hybrid DFT (HSE06) gives Sb on Se's site in monoclinic As2Se3 [P21/c] (on the 4e site with 2 As neighbours at a mean 2.45 Å) a dNN(Sb–Se) at q = +3 of 2.66 Å, a Sb dopant offset from the lattice site at q = +3 of 1.89 Å, a dNN(Sb–As) at q = +1 of 2.72 Å, a Sb dopant offset from the lattice site at q = +1 of 0.58 Å, a dNN(Sb–As) at q = 0 of 2.67 Å and a Sb dopant offset from the lattice site at q = 0 of 0.27 Å.